Simulation summary

formula & case & functional & remark & result \\
\hline
anti-post-perovskite V$_{3}$PN & (100) top surface, current along [001], single crystal with fully diffuse surfaces & r²SCAN + a Boltzmann size-effect model & not checked against measurements; its bulk resistivity comes from a calculation that missed its lab check; the mean free path is too short for Boltzmann transport to be reliable & thin-film resistivity at 295 K (5 nm thick) 59.8 μΩ cm; thin-film resistivity at 295 K (10 nm thick) 55.5 μΩ cm; thin-film resistivity at 295 K (20 nm thick) 53.5 μΩ cm \\
gas-phase dissociative electron attachment e⁻ + Hnacnac → CH3NHCCHC(CH3)NCH3⁻ + CH3 & parent molecule: N,N'-dimethyl-2,4-pentanediimine (enamine) & ωB97M-V//ωB97X-D3(BJ) & not checked against measurements & thermochemical threshold energy at 0 K 2.98 eV \\